Calculated properties

We ran DFT-LDA on ScNi4Zn (F-43m) and found that its theoretical band gap E_g is 0.0 eV.